First-principles data

| Compound | Space group | Case | Theory | Remark | Result |
|---|---|---|---|---|---|
| monoclinic HfO2 | - | nitrogen incorporated on the oxygen sublattice (N_O), O site surrounded by 3 Hf atoms averaging 2.08 Å away, m_tot(q = +2) = 1 μB, m_tot(q = +1) = 0 μB, q = +1 not in its ground-state configuration | DFT-HSE06 | it has rearranged away from the named sites; one charge is never the lowest (negative U); the host also self-traps holes; such barriers missed their lab check, and real ones can be far lower | non-radiative hole-capture barrier by Marcus theory, starting from charge state +1 0.05 eV |
| diamond cubic Si | Fd-3m | substitutional platinum dopant (Pt_Si), spin magnetic moments of 1 and 0 μB in charge states +1 and 0, respectively | DFT-HSE06 | the spin is unsure; the carrier changes its orbital on the way; such barriers missed their lab check, and real ones can be far lower | non-radiative hole-capture barrier by Marcus theory, starting from charge state 0 0.04 eV |